1. V_O defect in the interface region of a-La$_{2}$O$_{3}$ on a-SiO$_{2}$, 2.4 Å into the amorphous La2O3 from interface 1: HISS (remark: one site in one model; the glass itself may hold the carrier; a broken-symmetry spin state; the same calculation in HSE06 missed its lab check) transition level above valence band of amorphous La2O3 (-1/-2) 5.24 eV
2. V_O defect in the interface region of a-La$_{2}$O$_{3}$ on a-HfO$_{2}$, 3.2 Å into the amorphous HfO2 from interface 2, at a site bonded to 3 Hf: TASK (remark: one site in one model; a metastable level in HSE06; not converged with the cell's size; a lower structure may be missing; the same calculation in HSE06 missed its lab check) transition level above valence band of amorphous La2O3 (+2/+1) 3.02 eV